W2ReMoS6Se2, sheet | HSE06 (remark: doubtful: it includes the strain energy of another functional's geometry) | ΔE_mix vs. isostructural 2D WMoS3Se and 2D WReS3Se: 3.728 meV/atom